First-principles data

| formula | system | functional | remark | relative energy with respect to the wurtzite phase [meV per formula unit] |
|---|---|---|---|---|
| rock-salt GaN co-doped with 4.17 at.% Li and 4.17 at.% Ta (cation basis) | zero stress, one Ga$_{44}$Li$_{2}$Ta$_{2}$N$_{48}$ special quasirandom structure (SQS) | r2SCAN | the same calculation in r2SCAN+rVV10 missed its lab check | 791.5 |
| GaN:Li,P (12.5 and 12.5 cat%, respectively), layered hexagonal structure with the layers fixed flat | zero stress, one Ga$_{36}$Li$_{6}$P$_{6}$N$_{48}$ special quasirandom structure (SQS) | HSE06 on r2SCAN+rVV10 geometries | not checked against measurements | 364.9 |
| Sc-doped rocksalt ZnO with Sc on 8.33% of cation sites and charge-compensating cation vacancies on 4.17% | zero stress, one Zn$_{42}$Sc$_{4}$O$_{48}$ special quasirandom structure (SQS) | PBEsol | the same calculation in r2SCAN+rVV10 missed its lab check | 125.5 |
| zb-AlN:Li,Si with Li on 4.17% and Si on 8.33% of cation sites | zero stress, one Al$_{42}$Si$_{4}$Li$_{2}$N$_{48}$ special quasirandom structure (SQS) | LDA | not checked against measurements | 72.2 |
| rock salt AlN with B on 4.17% of the cation sites and Y on 4.17% of the cation sites | stress-free, one quasi-random Al44B2Y2N48 cell | PBEsol | the same calculation in r2SCAN+rVV10 missed its lab check | 263.9 |
| cubic zinc blende GaN with P replacing 4.17% of the anions | unstrained Ga$_{48}$P$_{2}$N$_{46}$ supercell | r2SCAN | not checked against measurements | 12.8 |
| GaN:Mg,Sn (12.5 and 12.5 cat%, respectively), layered hexagonal structure with the layers fixed flat | zero stress, one Ga$_{36}$Mg$_{6}$Sn$_{6}$N$_{48}$ special quasirandom structure (SQS) | HSE06 on r2SCAN+rVV10 geometries | not checked against measurements | 372.8 |
| AlN:In,Lu (8.33 and 8.33 cat%, respectively), layered hexagonal structure with the layers fixed flat | zero stress, one Al$_{40}$In$_{4}$Lu$_{4}$N$_{48}$ special quasirandom structure (SQS) | LDA | not checked against measurements | 216.1 |